First-principles data

TlCoAsCl6 (P312) by r2SCAN+U+rVV10 shifted to the HSE06 gap -> onset of direct absorption at 1 per μm 3.62 eV, calculated onset above band gap 0.29 eV, onset of direct absorption at 10 per μm 4.29 eV, direct absorption at 589 nm 0.00 per μm, efficiency of an ideal solar cell 0.5 μm thick by direct absorption 0.7 %
CsLaHgS3 (Cmcm) by r2SCAN+rVV10 -> mean Bader charge (Cs) 0.83 e, mean Bader charge (La) 1.92 e, mean Bader charge (Hg) 0.38 e, mean Bader charge (S) -1.04 e